{"compound": "W2Si", "space_group": "I4/mcm", "system": "spin-orbit: if heavy", "method": "Eliashberg theory (on r2SCAN's linear response, with PBEsol's spin-orbit correction)", "T_c from the isotropic Eliashberg equations using r2SCAN with any SOC correction applied [K]": 2.7, "anisotropic Eliashberg T_c (r2SCAN, with any spin-orbit correction) [K]": 2.8, "dimensionless e-ph coupling constant": 0.59, "logarithmically averaged phonon energy ħω_log [meV]": 16.7, "linear specific heat coefficient γ_el (r2SCAN, incl. any SOC correction) [mJ/(mol K²)]": 6.00, "clean-limit London penetration depth (r2SCAN, with any spin-orbit correction) [nm]": 46}
{"compound": "Y3ZrN4", "space_group": "Cmmm", "method": "isotropic Eliashberg theory in r2SCAN", "T_c from the isotropic Eliashberg equations using r2SCAN with any SOC correction applied [K]": 0.2}
{"compound": "Ca3Ag3SiP2", "space_group": "P-62m", "method": "isotropic Eliashberg theory in r2SCAN", "T_c from the isotropic Eliashberg equations using r2SCAN with any SOC correction applied [K]": 0.0}
{"compound": "La2Ni2Ag", "space_group": "Cmmm", "method": "isotropic Eliashberg theory in r2SCAN", "T_c from the isotropic Eliashberg equations using r2SCAN with any SOC correction applied [K]": 1.5}